Calculated properties

[M06-SX] SrLaAsS (R3m), [11-20]–[0001] shear strain: +1.8%: calculated band gap = 1.35 eV